DFT results

Crystal; Theory; Energy of segregation from the bulk [eV]; ΔΦBn [eV]
tin impurity occupying silicon site 1 in plane 4, surrounded by 4 Si, at an amorphous Zr₀.₅₀Si₀.₅₀ contact on silicon (sample 2); r²SCAN (our DFT code, on VASP's structure, cells: 4, spin orbit: False); -2.56; 0.387
Sb for Si in plane 3 (site 1, with 4 Si as neighbours) at a contact of amorphous Ti0.50Si0.50 on Si, sample 17; r²SCAN (VASP, unrelaxed); -0.18; -0.525